* free-standing (010) nanosheet of β-Ga₂O₃ (C2/m) containing 10 layers of cations, indexed in a 12.2 × 3.0 × 5.8 Å basis, double-sided H₂O adsorption, 2 per side per 69 Å² cell: r2SCAN+rVV10 (remark: not checked against measurements) energy relative to the bulk β (C2/m) phase and free H2O at 0 K 195.8 meV per cation